{"compound": "GeSb2STe3", "system": "sheet, +1.5% uniaxial strain in its plane, at right angles to a shortest lattice vector", "method": "PBEsol", "elastic strain energy [meV/atom]": 1.055, "2D uniaxial stress σ (positive in tension) [N/m]": 1.211}
{"compound": "strontium lanthanum gallate (SrLaGaO₄)", "space_group": "I4mm, no. 107", "system": "+2% uniaxial strain along [110], other dimensions held", "method": "PET-OMAD-S+D3(BJ) (machine-learned potential)", "elastic strain energy [meV/atom]": 3.478, "uniaxial stress (+ tensile, − compressive) [GPa]": 3.912}
{"compound": "MoSeTe", "space_group": "P6̄m2, no. 187", "system": "+1% biaxial strain in the (0001) plane", "method": "PET-OMat-S+D3(BJ) (machine-learned potential)", "elastic strain energy [meV/atom]": 2.382, "half-trace of the in-plane stress tensor (compression negative) [GPa]": 1.706}
{"compound": "B2 CoAl", "space_group": "Pm-3m", "system": "+1% biaxial strain in the (110) plane, other dimensions held", "method": "EAM (force field)", "elastic strain energy [meV/atom]": 2.587, "half-trace of the in-plane stress tensor (compression negative) [GPa]": 3.710}